First-principles data

At the PBE+U level, Cu2V3BiO8 (P-1) shows a largest spin moment on one atom of 1.860 μB.
According to GFN1-xTB (tight binding), InGa2N3 (P3m1) has a volume of 14.2 Å³ per atom.